DFT results

At the DD-RSH-CAM level, H at an interstitial site in ZnAgPS4 [Pna21] (remark: further charges may be stable) shows a transition level above valence band (+1/-1) of 2.35 eV and a transition level below conduction band (+1/-1) of 1.58 eV.
According to r²SCAN+U, a (11-2)-oriented surface of TiFe2O5 [C2/c] (terminated by O over O) has a filled surface states above valence top of 0.45 eV and a tensile surface stress averaged over directions of 0.9 N/m.
According to r²SCAN with HSE06 band edges, Cu incorporated on the Sr sublattice in cubic TiSrO3 (remark: The perfect crystal gains by a distortion that a defect or a carrier set off in another calculation, so it is probably unstable at 0 K, and these numbers are for the undistorted form) has a zero phonon line (electron capture at charge +1) of 1.99 eV, a relaxation energy (electron capture at charge +1) of 1.04 eV, a mean phonon energy (electron capture at charge +1) of 73 meV, a lower bound on the Huang Rhys factor (electron capture at charge +1) of 14.3, a classical barrier to nonradiative capture (electron capture at charge +1) of 0.21 eV and an emission peak if radiative (electron capture at charge +1) of 0.95 eV.
At the r2SCAN level, a disordered solid solution of La0.65Y0.35NbO4 [C2/c] shows a volume of 13.4 Å³ per atom.
According to r2SCAN, a (011)-oriented surface of Mn2WB4 [Immm] (terminated by B over B and Mn) has a moment within spheres of topmost atoms (Mn) of 3.43 μB.
According to r²SCAN with HSE06 band edges, O incorporated on the P sublattice in Sn2Be2As3P [C2] (growth conditions most conducive to defect formation) (remark: further charges may be stable) has a formation energy with Fermi level in mid gap of 3.07 eV.
At the r²SCAN+rVV10 level, a (10-10)-oriented surface of vacancy-ordered layered perovskite Bi2Cs3Br9 (terminated by CsBr over 2 Br, from the bulk band edges) shows an electron affinity of 3.23 eV.
At the HSE06 level, the (33-1) surface of Cd2ZnTe3 [Cc] (ending in Cd2ZnTe3 over Cd2ZnTe3, from the bulk band edges) shows an ionization potential of 5.71 eV.
At the r²SCAN with HSE06 band edges level, a S antisite on the As site in Ga2CuAsS2 [I-4m2] (growth conditions most conducive to defect formation) shows a formation energy with Fermi level in mid gap of 0.23 eV.
According to r2SCAN, the (10-10) surface of GdPtP [P-6m2] (ending in Gd over Pt) has a work function of 2.93 eV.
At the r²SCAN+rVV10 with HSE06 band edges level, F incorporated on the Te sublattice in ordered Hg0.25Cd0.75Te [I-42m] shows a transition level above valence band (+1/-1) of 0.75 eV and a transition level below conduction band (+1/-1) of 0.40 eV.
According to r2SCAN, a neutral Ba vacancy in MgZn2-type Mg2Ba (Ba-rich conditions) has a defect formation energy of 1.57 eV.
At the r²SCAN+U level, a (100)-oriented surface of β-FeSO4 (terminated by O over S and 3 O, from the bulk band edges) shows an ionization potential of 8.45 eV.
At the r2SCAN level, a (001)-oriented surface of BeS [P42/mnm] (terminated by BeS over BeS) shows an outer atoms move out from slab middle (Be) of -0.35 Å and an outer atoms move out from slab middle (S) of 0.08 Å.
According to r2SCAN, an Al substitutional neighboring an Al substitutional in C [Fd-3m] has a transition level above valence band (+1/0) of 0.22 eV, a transition level above valence band (0/-1) of 3.35 eV and a transition level above valence band (-1/-2) of 4.03 eV.
At the r²SCAN+rVV10 level, CdCsAs [P4/nmm] shows a theoretical least direct gap of 0.54 eV.
At the r2SCAN level, a (101)-oriented surface of Ni2HoGe2 [I4/mmm] (terminated by a half layer of Ho over Ni) shows a tensile surface stress averaged over directions of 0.8 N/m.
At the r²SCAN+rVV10 level, ordered ZnTe0.25Se0.75 [R3m] shows a volume of 23.8 Å³ per atom.
According to r²SCAN+rVV10, a (100)-oriented surface of SnSr3S4 [I4/mmm] (terminated by SnSr3S4 over SnSr3S4, from the bulk band edges) has an electron affinity of 2.45 eV.
At the r2SCAN level, the (011) surface of Ag2FeSiS4 [Pc] (ending in half a plane of Ag over S, from the bulk band edges) shows an electron affinity of 4.68 eV.
At the r²SCAN+rVV10 level, a (001)-oriented surface of MnGd3I3 [P21/m] (terminated by I over I and Gd) shows a moment within spheres of topmost atoms (Gd) of 7.41 μB and a moment within spheres of topmost atoms (Mn) of 3.47 μB.
At the r²SCAN+rVV10 level, a (110)-oriented surface of La5BaTe8 [I-4] (terminated by a half layer of Ba over Te) shows a work function of 2.46 eV.
At the HSE06 level, F incorporated on the O sublattice in Cs2SO4 [Pnma] (Wyck. 4c, x/a = 0.44, y/b = 0.25, z/c = 0.59) shows a transition level above valence band (+1/-1) of 3.58 eV and a transition level below conduction band (+1/-1) of 3.44 eV.
At the r2SCAN level, a (001)-oriented surface of La3AsO3 [C2/m] (terminated by O over La) shows a surface energy of 0.77 J/m².